DFT-r2SCAN run on AlFeF6 (space group P-31c), neutral iron antisite on the aluminum site (FeAl), 48-atom simulation cell finished: largest local magnetic moment (spin contribution) = 4.205 μ_B